{"formula": "Be2Zn2S3Se", "sg": "P3m1", "xc": "HSE06+D3(BJ)", "calculated smallest direct gap [eV]": 4.184}
{"formula": "CdHgSe2", "sg": "C2", "xc": "HSE06@PBE", "calculated smallest direct gap [eV]": 1.014}
{"formula": "SrPbZr2O6", "sg": "I-42m", "case": "(001) biaxial strain, ε∥ = +3%, ε⊥ = 0", "xc": "HSE03", "calculated smallest direct gap [eV]": 4.274}
{"formula": "SnSSe", "sg": "P-3m1", "case": "-1.6% biaxial strain parallel to (0001)", "xc": "PBE0@PBE", "calculated smallest direct gap [eV]": 2.521}
{"formula": "AlBN2", "sg": "P-6m2", "case": "at p = 6 GPa", "xc": "PW91", "calculated smallest direct gap [eV]": 1.998}
{"formula": "Mo2SeTe3", "sg": "P-6m2", "case": "-2% biaxial strain in the (0001) plane", "xc": "HSE06@PBE", "calculated smallest direct gap [eV]": 1.114}
{"formula": "Sr4ICl7", "sg": "Pm", "case": "on the lattice of Ba4ICl7", "xc": "HSE06@PBE", "calculated smallest direct gap [eV]": 5.676}
{"formula": "SrAl2HfO6", "sg": "P4/mmm", "xc": "HSE06@PBE", "calculated smallest direct gap [eV]": 4.642}
{"formula": "InGaAlAs3", "sg": "P3m1", "xc": "PBE0", "calculated smallest direct gap [eV]": 1.703}
{"formula": "Sn5GeSi4", "sg": "Imm2", "case": "-2% biaxial strain parallel to (001)", "xc": "HSE06@PBE", "calculated smallest direct gap [eV]": 1.381}
{"formula": "SiGeO4", "sg": "P-421m", "xc": "r²SCAN", "calculated smallest direct gap [eV]": 3.363}
{"formula": "defect chalcopyrite zinc thiogallate", "sg": "I-4", "case": "+2% biaxial strain parallel to (001)", "xc": "r²SCAN", "calculated smallest direct gap [eV]": 2.776}